Simulation summary

With hybrid DFT (HSE06), we obtain for Cu<sub>2</sub>GaBS<sub>4</sub> [I-4, #82] a formation energy from the elements of -0.59 eV/atom.

Calculations on CdCo<sub>2</sub>O<sub>4</sub> spinel with DFT (r2SCAN) yield a magnetization M of 0.00 μB/atom.

Calculations on GdMnGe<sub>2</sub>O<sub>7</sub> [Cmme, #67] with r2SCAN+U yield a formation energy from the elements of -2.43 eV/atom.

Calculations on LaPtAl4 [Cmcm] with DFT (r2SCAN) yield a r2SCAN electron-phonon resistivity at room temperature in the lowest-resistivity direction of 19.12 micro-ohm cm.

With r2SCAN+rVV10, we obtain for BeGeSb<sub>2</sub> [I-42d, #122] a magnetization M of 0.00 μB/atom.

Calculations on Sm2InH2 [I4/mmm] with HSE06+D3 yield a formation energy from the elements of -0.79 eV/atom.

Calculations on GdTiTaO<sub>6</sub> [P312, #149] with hybrid DFT (HSE06) yield a formation energy from the elements of -3.28 eV/atom.

With DFT (r2SCAN), we obtain for ScNb<sub>2</sub>O<sub>6</sub> [P2<sub>1</sub>/c, #14] a modulus of rigidity of 88 GPa and an elastic modulus of 229 GPa.

With r2SCAN+D4, we obtain for BiAs [R3m] a bulk modulus B<sub>0</sub> of 44 GPa.

With DFT (r2SCAN), we obtain for Ba3Sc2F12 [P4/mbm] a modulus of rigidity of 30 GPa and an elastic modulus of 77 GPa.

With derived from AMSET without the carriers' screening of phonons (r2SCAN's bands fitted to HSE06's, with spin-orbit coupling), and from the phonons' Boltzmann equation (r2SCAN), we obtain for Mg<sub>2</sub>ZnBN<sub>3</sub> [P6<sub>3</sub>/mmc, #194] a peak p-type ZT at 600 K with the lattice thermal conductivity scaled from 300 K of 0.028.

With hybrid DFT (HSE06), we obtain for orthorhombic LiGaSe<sub>2</sub> a magnetization M of 0.00 μB/atom.

With Meep, on r2SCAN+rVV10, we obtain for MgRhP [P2<sub>1</sub>/c, #14] (gap: HSE06) a mask ΔBF between two pitches of 6.2 nm and an image contrast of the mask's dense lines of 96.7 %.

Calculations on Ru5Rh4 [R-3m] with r2SCAN+rVV10 yield a formation energy from the elements of 0.02 eV/atom.

With DFT (r2SCAN), we obtain for Y2Ru2O7 [Fd-3m] a modulus of rigidity of 97 GPa and an elastic modulus of 251 GPa.

With r2SCAN+U, we obtain for MnPd<sub>3</sub>O<sub>6</sub> [Cmmm, #65] a MFP above which phonons contribute half of κ<sub>L</sub> at room temperature from the Boltzmann transport equation with r²SCAN+U of 104.1 nm, a Γ<sub>4ph</sub>/Γ<sub>total</sub> of heat-carrying phonons at room temperature (r2SCAN+U, BTE) of 5.8 % and a gain in phonon thermal conductivity at room temperature with a single isotope per element (r2SCAN with a Hubbard U) of 2.76 %.